First-principles data

Formula; System; Functional; Remark; ETS − E(gas-phase reactant) [eV]
N2H4* → 2 NH2* on O-precovered Ru(0001) (11.8 O/nm²); in-plane cell area 1.02 nm²; r2SCAN+rVV10//rev-vdW-DF2; "the same calculation in rev-vdW-DF2 missed its lab check on clean surfaces' barriers; the layer rearranges into a higher form than its reference, and a lower one may exist; any barrier to entering the layer is left out"; -0.64
the reaction CO* → C* + O* on Mo(110) precovered with 7.1 CO per nm²; 1.12 nm² cell; r2SCAN+rVV10//rev-vdW-DF2; "the same calculation in rev-vdW-DF2 missed its lab check on clean surfaces' barriers; the barrier may be too high, as the path starts above the reactants' lowest state; any barrier to entering the layer is left out"; -0.59